Relaxed structures from a DFT study of Sn substituting for Al at the (112)[1-10] symmetric tilt grain boundary in θ-CuAl2

They can include metastable forms and reference structures, such as a clean host or a free molecule. Learned potentials proposed many of the starting structures, and made any amorphous part.

A bicrystal and its third vector (Al91Cu46Sn), relaxed in r2SCAN:
138
Lattice="8.4873 4.8752 -0.0015 0 9.7504 -0.0047 0.0025 -0.0115 24.2307" pbc="T T T"
Cu 2.205 10.484 0.031
Al 5.264 6.213 0.24
Cu 5.402 8.656 0.21
Al 5.379 11.345 0.302
Al 1.019 3.464 0.847
Al 1.048 8.427 1.069
Cu 7.336 7.242 1.549
Cu 3.239 7.178 1.647
Cu 7.444 12.088 1.562
Cu 3.236 2.307 1.651
Al 6.688 4.673 1.798
Al 3.847 9.612 1.837
Al 6.831 9.65 1.845
Al 3.944 4.644 1.855
Al 1.087 1.115 2.412
Al 1.134 5.876 2.397
Al 5.324 7.288 3.092
Al 5.346 12.123 3.077
Cu 7.455 6.041 3.745
Al 2.423 3.532 3.834
Cu 3.232 5.999 3.823
Al 2.443 8.404 3.834
Al 8.256 8.429 3.791
Cu 3.223 10.893 3.839
Cu 7.493 10.928 3.796
Al 8.261 13.329 3.771
Al 5.351 4.729 4.464
Al 5.352 9.611 4.471
Al 1.1 1.225 5.228
Al 1.117 6.099 5.232
Cu 7.473 4.846 5.846
Al 3.994 2.381 5.914
Cu 3.224 4.81 5.924
Al 3.997 7.252 5.91
Al 6.707 7.283 5.862
Cu 3.234 9.69 5.914
Cu 7.471 9.722 5.866
Al 6.697 12.166 5.865
Al 1.103 3.569 6.542
Al 1.107 8.455 6.527
Al 5.348 4.906 7.282
Al 5.355 9.785 7.311
Al 8.276 6.132 7.917
Cu 7.484 8.527 7.946
Al 8.281 11.029 7.907
Cu 7.48 13.407 7.947
Cu 3.212 3.632 8.03
Al 2.457 6.083 8.011
Cu 3.228 8.491 8.013
Al 2.46 10.948 7.99
Al 5.338 7.245 8.623
Al 5.355 12.134 8.631
Al 1.089 8.539 9.322
Al 1.067 3.861 9.359
Al 6.65 4.977 9.823
Al 6.796 9.904 9.862
Al 4.001 9.696 10.03
Cu 3.262 2.391 10.141
Cu 7.379 7.409 10.138
Al 3.835 4.819 10.157
Cu 3.188 7.273 10.172
Cu 7.407 12.304 10.201
Al 1.021 6.176 10.971
Sn 1.124 1.308 11.058
Al 5.371 6.669 11.439
Al 5.301 11.607 11.428
Al 0.053 8.69 11.967
Al 8.388 8.755 11.958
Cu 5.882 9.132 11.978
Cu 6.141 4.239 12.107
Al 3.223 8.429 12.347
Al 3.175 3.314 12.434
Cu 3.121 5.991 12.381
Al 7.406 11.056 13.168
Al 7.365 6.14 13.391
Cu 1.025 2.512 13.696
Cu 1.131 7.361 13.666
Cu 5.219 7.452 13.769
Cu 5.249 12.323 13.778
Al 1.617 4.94 13.941
Al 4.603 5.014 14.047
Al 1.79 9.906 13.972
Al 4.539 9.974 13.995
Al 7.353 8.685 14.584
Al 7.39 13.451 14.587
Al 3.135 2.478 15.206
Al 3.153 7.314 15.225
Al 0.235 1.274 15.937
Cu 1.011 3.676 15.946
Al 0.245 6.159 15.939
Cu 1.035 8.545 15.905
Cu 5.264 3.7 15.996
Al 6.044 6.21 16.003
Cu 5.245 8.606 15.967
Al 6.066 11.068 15.977
Al 3.134 4.994 16.619
Al 3.133 9.877 16.617
Al 7.373 8.508 17.39
Al 7.391 13.37 17.392
Al 1.788 2.439 18.026
Cu 1.019 4.88 18.023
Al 1.78 7.32 18.022
Cu 1.013 9.754 18.003
Cu 5.26 4.91 18.063
Al 4.486 7.356 18.059
Cu 5.259 9.793 18.067
Al 4.488 12.224 18.064
Al 7.388 6.159 18.684
Al 7.388 11.025 18.692
Al 3.131 9.695 19.443
Al 3.138 4.817 19.458
Cu 1.008 1.201 20.107
Al 0.209 3.581 20.084
Al 6.044 3.649 20.144
Cu 1.011 6.081 20.104
Cu 5.262 6.116 20.147
Al 0.22 8.467 20.092
Al 6.035 8.533 20.155
Cu 5.261 10.98 20.162
Al 3.13 2.467 20.785
Al 3.136 7.356 20.78
Al 7.388 5.909 21.473
Al 7.403 10.897 21.494
Al 1.732 4.717 22.003
Al 1.761 9.628 22.017
Al 4.555 4.902 22.182
Cu 1.082 7.222 22.332
Cu 5.288 7.33 22.284
Al 4.613 9.813 22.266
Cu 5.285 12.238 22.279
Cu 1.08 2.316 22.385
Al 7.446 8.454 22.902
Al 7.363 13.208 23.188
Al 3.247 3.015 23.551
Al 3.146 7.953 23.558
Al 8.263 5.827 24.009
Al 8.477 10.707 24.031
Cu 2.512 5.489 24.155
